Simulation summary

| compound | case | theory | remark | quadrupole coupling C_Q of ¹⁷O [MHz] | field-gradient asymmetry η |
|---|---|---|---|---|---|
| amorphous mixed oxide of indium, gallium and zinc in the atomic proportions 5:1:3 | O atom (bonded to 2 In and 1 Zn; to 1 In and 2 Zn without the defect; 2.71 Å from the defect) at an O vacancy holding two H (charge 0; as two H on metals; the missing O was bonded to 3 In and 1 Zn; nearest metals In at 2.0 Å, In at 2.5 Å, Zn at 2.5 Å, In at 2.7 Å and In at 2.8 Å) | r²SCAN | such values missed their lab check; a learned potential made the glass; includes a lasting rearrangement of the glass | 4.53 | 0.22 |